First-principles data

formula & symmetry & theory & bulk modulus K [GPa] \\
\hline
CoWTe4 & P21/m & r2SCAN+rVV10 & 45 \\